First-principles data

Crystal & Symmetry & System & Functional & Remark & Vacancy trapping energy of interstitial carbon neglecting zero-point energy (positive when trapping is favorable) [eV] & Vacancy trap binding energy for the carbon interstitial (attraction positive, r2SCAN ZPVE included) [eV] \\
\hline
CoSi (cobalt monosilicide) & P2_13, cubic & one C atom captured by the Si monovacancy, C next to 7 Co & r²SCAN+rVV10 on rescaled r²SCAN geometries & not checked against measurements & 3.25 & 3.32 \\
AuAl2 (gold dialuminide) & Fm-3m, cubic & one C atom captured by the Au monovacancy, C next to 6 Al & PBEsol on rescaled r²SCAN geometries & not checked against measurements & 2.49 & 2.55 \\